B$_{4}$AsP$_{3}$ (Cm, no. 8) by MS-B86bl (remark: doubtful) -> electron effective mass 0.31 m₀
Mg$_{6}$S$_{5}$Se (C2/m, no. 12) by DFT (PBEsol) (remark: doubtful) -> electron effective mass 0.33 m₀
BeZn$_{5}$S$_{4}$Se$_{2}$ (P3m1, no. 156) by DFT (PBEsol) -> electron effective mass 0.17 m₀
Cs3FBr2 (P-3m1) by TASK -> electron effective mass 0.62 m₀
ordered Ga$_{0.8}$Al$_{0.2}$As (Imm2, no. 44) by DFT (PBEsol) -> electron effective mass 0.04 m₀
CdZn$_{2}$In$_{2}$O$_{6}$ (R3m, no. 160) by LMBJ -> electron effective mass 0.36 m₀
Cu2ZnI3Cl (Cm) by HSE06 hybrid DFT -> electron effective mass 0.27 m₀
ordered Ba$_{0.5}$Sr$_{0.5}$Cl$_{2}$ (P4/nmm, no. 129), 2 + 2 superlattice by LDA+SOC -> electron effective mass 0.40 m₀
CdHgZnSe3 (Imm2) by TASK -> electron effective mass 0.11 m₀
ScInN2 (Pmmn) by DFT (PBEsol) -> electron effective mass 0.78 m₀
KBaSeBr (P4/mmm, no. 123) by DFT (PBEsol) -> electron effective mass 0.45 m₀
Cu$_{2}$MnI$_{4}$ (I$\bar{4}$2m, no. 121) by HISS -> electron effective mass 0.29 m₀
CaFeOSe (P2$_{1}$, no. 4) by r2SCAN meta-GGA (remark: doubtful) -> electron effective mass 3.61 m₀
Ca$_{2}$CdBr$_{6}$ (C2/m, no. 12) by HSE06+D3(BJ) -> electron effective mass 0.38 m₀
RbLiI2O6 (Pm) by r2SCAN meta-GGA -> electron effective mass 0.69 m₀
Na$_{3}$SrCa$_{2}$AsSb$_{2}$ (Amm2, no. 38) by r2SCAN meta-GGA -> electron effective mass 0.28 m₀